First-principles data

With MACE-MPA-0+D3(BJ) (machine-learned potential), we obtain for CdZnTe2 (P3m1) a softest optical mode frequency at q = 0 (negative if unstable) of 30.38 cm-1.